First-principles data

Q: What does SCAN give for Al₆Cu₄CaSr (#191) (remark: doubtful: it includes the strain energy of another functional's geometry)?
A: The energy relative to the composition-weighted average of SrCu₂Al₃ and CaCu₂Al₃ in their P6/mmm forms is 3.469 meV/atom.